First-principles data

At the r2SCAN + Boltzmann transport with a constant relaxation time level, Nb3B3C [Cmcm] (r2SCAN structure, axes c < a < b) (remark: this method missed its lab check on Hall coefficients for a constant mean free path; so anisotropic that a polycrystal's value can lie far from the mean) shows an ordinary R_H (B ∥ a, B → 0, 295 K) of -7.14 ×10⁻¹⁰ m³/C, a weak-field ordinary Hall coefficient at 295 K with the magnetic field along the b axis of -2.55 ×10⁻¹⁰ m³/C, a normal Hall coefficient at 295 K in a weak magnetic field parallel to c (negative for n-type conduction) of -5.06 ×10⁻¹⁰ m³/C and an orientationally averaged weak-field ordinary Hall coefficient at 295 K of -4.92 ×10⁻¹⁰ m³/C.
At the r2SCAN + SOC + Boltzmann transport with a constant relaxation time level, Ni2Ga3 [P-3m1, trigonal] (r2SCAN lattice parameters and atomic positions) (remark: the same calculation in r2SCAN missed its lab check on Hall coefficients for a constant mean free path) shows an ordinary R_H (B ∥ a, B → 0, 295 K) of 2.67 ×10⁻¹⁰ m³/C, a normal Hall coefficient at 295 K in a weak magnetic field parallel to c (negative for n-type conduction) of 3.72 ×10⁻¹⁰ m³/C and an orientationally averaged weak-field ordinary Hall coefficient at 295 K of 3.02 ×10⁻¹⁰ m³/C.
At the r2SCAN + Boltzmann transport with electron-phonon scattering level, Li2IrGa [F-43m, cubic] (remark: this method missed its lab check on Hall coefficients for a constant mean free path) shows a 295 K ordinary Hall coeff. (low field, − for electrons, + for holes) of 0.784 ×10⁻¹⁰ m³/C and a phonon-limited Hall mobility μ_H at 295 K of 12 cm²/Vs.
At the LAK + Boltzmann transport with a constant relaxation time level, ZrPd2 [I4/mmm, tetragonal] (r2SCAN lattice parameters and atomic positions) (remark: the same calculation in r2SCAN missed its lab check on Hall coefficients for a constant mean free path; the lattice has imaginary phonons at 295 K in one or more functionals; the mean Hall coefficient's sign depends on the scattering that is assumed; so anisotropic that a polycrystal's value can lie far from the mean) shows an ordinary R_H (B ∥ a, B → 0, 295 K) of -6.66 ×10⁻¹⁰ m³/C, a normal Hall coefficient at 295 K in a weak magnetic field parallel to c (negative for n-type conduction) of 0.668 ×10⁻¹⁰ m³/C and an orientationally averaged weak-field ordinary Hall coefficient at 295 K of -4.22 ×10⁻¹⁰ m³/C.
At the HSE06 + Boltzmann transport with a constant relaxation time level, Pt2Al [Pmma, orthorhombic] (crystal structure from r²SCAN, cell edges b, c, a in order of increasing length) (remark: the same calculation in r2SCAN missed its lab check on Hall coefficients for a constant mean free path; the mean Hall coefficient's sign depends on the scattering that is assumed) shows an ordinary R_H (B ∥ a, B → 0, 295 K) of -18.3 ×10⁻¹⁰ m³/C, a weak-field ordinary Hall coefficient at 295 K with the magnetic field along the b axis of -12.2 ×10⁻¹⁰ m³/C, a normal Hall coefficient at 295 K in a weak magnetic field parallel to c (negative for n-type conduction) of 0.262 ×10⁻¹⁰ m³/C and an orientationally averaged weak-field ordinary Hall coefficient at 295 K of -10.1 ×10⁻¹⁰ m³/C.
According to r2SCAN + Boltzmann transport with a constant relaxation time, Zr5Sb3As [P6_3/mcm, hexagonal] (r2SCAN lattice parameters and atomic positions) (remark: this method missed its lab check on Hall coefficients for a constant mean free path; a component's sign depends on the scattering that is assumed) has an ordinary R_H (B ∥ a, B → 0, 295 K) of -6.85 ×10⁻¹⁰ m³/C, a normal Hall coefficient at 295 K in a weak magnetic field parallel to c (negative for n-type conduction) of -1.40 ×10⁻¹⁰ m³/C and an orientationally averaged weak-field ordinary Hall coefficient at 295 K of -5.03 ×10⁻¹⁰ m³/C.
At the PBEsol + Boltzmann transport with a constant mean free path level, La3HfBi5 [P6_3/mcm, hexagonal] (r2SCAN lattice parameters and atomic positions) (remark: the same calculation in r2SCAN missed its lab check; without dispersion, so weakly bound layers or chains may lie too far apart; so anisotropic that a polycrystal's value can lie far from the mean) shows an ordinary R_H (B ∥ a, B → 0, 295 K) of 10.2 ×10⁻¹⁰ m³/C, a normal Hall coefficient at 295 K in a weak magnetic field parallel to c (negative for n-type conduction) of -43.7 ×10⁻¹⁰ m³/C and an orientationally averaged weak-field ordinary Hall coefficient at 295 K of -7.79 ×10⁻¹⁰ m³/C.
At the r2SCAN + SOC + Boltzmann transport with a constant relaxation time level, TaReSi [P-62m, hexagonal] (r2SCAN lattice parameters and atomic positions) (remark: the same calculation in r2SCAN missed its lab check on Hall coefficients for a constant mean free path; the mean Hall coefficient's sign depends on the scattering that is assumed; may not be converged) shows an ordinary R_H (B ∥ a, B → 0, 295 K) of -2.31 ×10⁻¹⁰ m³/C, a normal Hall coefficient at 295 K in a weak magnetic field parallel to c (negative for n-type conduction) of 0.808 ×10⁻¹⁰ m³/C and an orientationally averaged weak-field ordinary Hall coefficient at 295 K of -1.27 ×10⁻¹⁰ m³/C.
At the HSE06 + Boltzmann transport with a constant relaxation time level, AuTl2 [I4/mcm] (r2SCAN structure) (remark: the same calculation in r2SCAN missed its lab check on Hall coefficients for a constant mean free path) shows an ordinary R_H (B ∥ a, B → 0, 295 K) of -4.21 ×10⁻¹⁰ m³/C, a normal Hall coefficient at 295 K in a weak magnetic field parallel to c (negative for n-type conduction) of -0.763 ×10⁻¹⁰ m³/C and an orientationally averaged weak-field ordinary Hall coefficient at 295 K of -3.06 ×10⁻¹⁰ m³/C.
According to r2SCAN + Boltzmann transport with a constant mean free path, Au2Pb [Fd-3m, cubic] (r2SCAN lattice parameters and atomic positions) (remark: this method missed its lab check; the bands' parts of the mean Hall coefficient nearly cancel, so unequal scattering could change even its sign) has a 295 K ordinary Hall coeff. (low field, − for electrons, + for holes) of -20.4 ×10⁻¹⁰ m³/C.
At the r2SCAN + SOC + Boltzmann transport with a constant relaxation time level, tin triphosphide (SnP3) [R-3m, rhombohedral] (r2SCAN lattice parameters and atomic positions) (remark: the same calculation in r2SCAN missed its lab check on Hall coefficients for a constant mean free path) shows an ordinary R_H (B ∥ a, B → 0, 295 K) of -8.19 ×10⁻¹⁰ m³/C, a normal Hall coefficient at 295 K in a weak magnetic field parallel to c (negative for n-type conduction) of -5.30 ×10⁻¹⁰ m³/C and an orientationally averaged weak-field ordinary Hall coefficient at 295 K of -7.23 ×10⁻¹⁰ m³/C.
According to r2SCAN + SOC + Boltzmann transport with a constant relaxation time, YPd2Si [Pnma, orthorhombic] (structure relaxed with r2SCAN, axes chosen so that a > b > c) (remark: the same calculation in r2SCAN missed its lab check on Hall coefficients for a constant mean free path; so anisotropic that a polycrystal's value can lie far from the mean) has an ordinary R_H (B ∥ a, B → 0, 295 K) of -12.1 ×10⁻¹⁰ m³/C, a weak-field ordinary Hall coefficient at 295 K with the magnetic field along the b axis of 3.15 ×10⁻¹⁰ m³/C, a normal Hall coefficient at 295 K in a weak magnetic field parallel to c (negative for n-type conduction) of -7.10 ×10⁻¹⁰ m³/C and an orientationally averaged weak-field ordinary Hall coefficient at 295 K of -5.35 ×10⁻¹⁰ m³/C.
According to HSE06 + Boltzmann transport with a constant mean free path, pyrite-type NiAs2 [Pa-3] (r2SCAN structure) (remark: the same calculation in r2SCAN missed its lab check) has a 295 K ordinary Hall coeff. (low field, − for electrons, + for holes) of 22.4 ×10⁻¹⁰ m³/C.
According to r2SCAN + SOC + Boltzmann transport with a constant relaxation time, Hf6PtAl2 [P-62m, hexagonal] (r2SCAN lattice parameters and atomic positions) (remark: the same calculation in r2SCAN missed its lab check on Hall coefficients for a constant mean free path; so anisotropic that a polycrystal's value can lie far from the mean) has an ordinary R_H (B ∥ a, B → 0, 295 K) of -2.69 ×10⁻¹⁰ m³/C, a normal Hall coefficient at 295 K in a weak magnetic field parallel to c (negative for n-type conduction) of 13.9 ×10⁻¹⁰ m³/C and an orientationally averaged weak-field ordinary Hall coefficient at 295 K of 2.85 ×10⁻¹⁰ m³/C.
At the r2SCAN + Boltzmann transport with electron-phonon scattering level, Sc3NiC4 [Immm] (axes a < b < c) (remark: this method missed its lab check on Hall coefficients for a constant mean free path; so anisotropic that a polycrystal's value can lie far from the mean) shows an ordinary R_H (B ∥ a, B → 0, 295 K) of 14.1 ×10⁻¹⁰ m³/C, a weak-field ordinary Hall coefficient at 295 K with the magnetic field along the b axis of 3.71 ×10⁻¹⁰ m³/C, a normal Hall coefficient at 295 K in a weak magnetic field parallel to c (negative for n-type conduction) of 9.33 ×10⁻¹⁰ m³/C, an orientationally averaged weak-field ordinary Hall coefficient at 295 K of 9.06 ×10⁻¹⁰ m³/C and a phonon-limited μ_H at 295 K (from directional averages) of 26 cm²/Vs.
According to r2SCAN + Boltzmann transport with a constant relaxation time, Li2AuIn [F-43m, cubic] (r2SCAN lattice parameters and atomic positions) (remark: this method missed its lab check on Hall coefficients for a constant mean free path) has a 295 K ordinary Hall coeff. (low field, − for electrons, + for holes) of 1.25 ×10⁻¹⁰ m³/C.
According to r2SCAN + SOC + Boltzmann transport with a constant relaxation time, Y3Cu4Ge4 [Immm] (r2SCAN structure, axes a < b < c) (remark: the same calculation in r2SCAN missed its lab check on Hall coefficients for a constant mean free path; so anisotropic that a polycrystal's value can lie far from the mean) has an ordinary R_H (B ∥ a, B → 0, 295 K) of 4.96 ×10⁻¹⁰ m³/C, a weak-field ordinary Hall coefficient at 295 K with the magnetic field along the b axis of 1.11 ×10⁻¹⁰ m³/C, a normal Hall coefficient at 295 K in a weak magnetic field parallel to c (negative for n-type conduction) of 9.14 ×10⁻¹⁰ m³/C and an orientationally averaged weak-field ordinary Hall coefficient at 295 K of 5.07 ×10⁻¹⁰ m³/C.
At the r2SCAN + Boltzmann transport with a constant relaxation time level, B2 MgAu (r2SCAN lattice parameters and atomic positions) (remark: this method missed its lab check on Hall coefficients for a constant mean free path) shows a 295 K ordinary Hall coeff. (low field, − for electrons, + for holes) of -0.591 ×10⁻¹⁰ m³/C.
At the r2SCAN + SOC + Boltzmann transport with a constant mean free path level, VRh [P4/mmm, tetragonal] (r2SCAN lattice parameters and atomic positions) (remark: the same calculation in r2SCAN missed its lab check; the lattice has imaginary phonons at 295 K in one or more functionals) shows an ordinary R_H (B ∥ a, B → 0, 295 K) of 0.896 ×10⁻¹⁰ m³/C, a normal Hall coefficient at 295 K in a weak magnetic field parallel to c (negative for n-type conduction) of 0.437 ×10⁻¹⁰ m³/C and an orientationally averaged weak-field ordinary Hall coefficient at 295 K of 0.743 ×10⁻¹⁰ m³/C.
According to LAK + Boltzmann transport with a constant relaxation time, orthorhombic platinum monosilicide (r2SCAN-relaxed structure, b < a < c) (remark: the same calculation in r2SCAN missed its lab check on Hall coefficients for a constant mean free path; the lattice has imaginary phonons at 295 K in one or more functionals; the mean Hall coefficient's sign depends on the scattering that is assumed) has an ordinary R_H (B ∥ a, B → 0, 295 K) of 2.37 ×10⁻¹⁰ m³/C, a weak-field ordinary Hall coefficient at 295 K with the magnetic field along the b axis of -3.83 ×10⁻¹⁰ m³/C, a normal Hall coefficient at 295 K in a weak magnetic field parallel to c (negative for n-type conduction) of 2.89 ×10⁻¹⁰ m³/C and an orientationally averaged weak-field ordinary Hall coefficient at 295 K of 0.476 ×10⁻¹⁰ m³/C.
According to PBEsol + Boltzmann transport with a constant mean free path, MgAu2Ga [P63/mmc] (r2SCAN structure) (remark: the same calculation in r2SCAN missed its lab check; so anisotropic that a polycrystal's value can lie far from the mean) has an ordinary R_H (B ∥ a, B → 0, 295 K) of 3.77 ×10⁻¹⁰ m³/C, a normal Hall coefficient at 295 K in a weak magnetic field parallel to c (negative for n-type conduction) of 0.534 ×10⁻¹⁰ m³/C and an orientationally averaged weak-field ordinary Hall coefficient at 295 K of 2.69 ×10⁻¹⁰ m³/C.
At the LAK + Boltzmann transport with a constant relaxation time level, Ni3P [I-4] (r2SCAN structure) (remark: the same calculation in r2SCAN missed its lab check on Hall coefficients for a constant mean free path; so anisotropic that a polycrystal's value can lie far from the mean) shows an ordinary R_H (B ∥ a, B → 0, 295 K) of -0.394 ×10⁻¹⁰ m³/C, a normal Hall coefficient at 295 K in a weak magnetic field parallel to c (negative for n-type conduction) of 7.51 ×10⁻¹⁰ m³/C and an orientationally averaged weak-field ordinary Hall coefficient at 295 K of 2.24 ×10⁻¹⁰ m³/C.
According to r2SCAN + SOC + Boltzmann transport with a constant mean free path, α-MgPd3 [I4/mmm, tetragonal] (r2SCAN lattice parameters and atomic positions) (remark: the same calculation in r2SCAN missed its lab check; the mean Hall coefficient's sign depends on the scattering that is assumed) has an ordinary R_H (B ∥ a, B → 0, 295 K) of 1.13 ×10⁻¹⁰ m³/C, a normal Hall coefficient at 295 K in a weak magnetic field parallel to c (negative for n-type conduction) of -0.814 ×10⁻¹⁰ m³/C and an orientationally averaged weak-field ordinary Hall coefficient at 295 K of 0.480 ×10⁻¹⁰ m³/C.
At the HSE06 + Boltzmann transport with a constant relaxation time level, Mg5Hg3 [P63/mcm] (r2SCAN structure) (remark: the same calculation in r2SCAN missed its lab check on Hall coefficients for a constant mean free path) shows an ordinary R_H (B ∥ a, B → 0, 295 K) of 4.44 ×10⁻¹⁰ m³/C, a normal Hall coefficient at 295 K in a weak magnetic field parallel to c (negative for n-type conduction) of 4.84 ×10⁻¹⁰ m³/C and an orientationally averaged weak-field ordinary Hall coefficient at 295 K of 4.58 ×10⁻¹⁰ m³/C.